DFT results

DFT-r2SCAN run on ZnCdGeSe₄ (#82) finished: electron effective mass m* = 0.16 m₀
DFT-r2SCAN run on Ga2Al8P4Sb5As (C2), +2% biaxial strain in the (001) plane finished: electron effective mass m* = 0.21 m₀
DFT-HSE06 run on Hg₄CdS₂Se₃ (#44) (remark: doubtful: the gap is so narrow that the bands may be inverted) finished: electron effective mass m* = 0.03 m₀
DFT-PBEsol run on Cu2ZnGa2S5 (Cm), +2.4% biaxial strain in the (010) plane, other dimensions held (remark: doubtful: the gap is so narrow that the bands may be inverted) finished: electron effective mass m* = 0.10 m₀
revTPSS run on BeAs2 (C2/c), at 12 GPa (remark: doubtful) finished: electron effective mass m* = 0.36 m₀
GLLB-SC run on ordered Mg₀.₅Cd₀.₅S (#156), (101̄0) plane strained biaxially by +1% finished: electron effective mass m* = 0.24 m₀
DFT-r2SCAN run on Si2CN4 (Aea2), +0.5% uniaxial strain along [010] finished: electron effective mass m* = 0.98 m₀
DFT (LDA) run on Ge₂TiCl₇F (#8) (remark: doubtful) finished: electron effective mass m* = 1.77 m₀
DFT-r2SCAN run on ordered Ta₁.₅Nb₀.₅O₅ (#8) (remark: doubtful) finished: electron effective mass m* = 0.47 m₀
mTASK run on InAsS₃Se (#1), at the lattice parameters of InPS₃Se finished: electron effective mass m* = 0.86 m₀
DFT-PBEsol run on Co₈P₈Te₅Se₃ (#1), (001) plane strained biaxially by -3% finished: electron effective mass m* = 1.58 m₀
GLLB-SC run on ZrSnS2Se2 (P3m1), +2.4% biaxial strain in the (0001) plane finished: electron effective mass m* = 0.50 m₀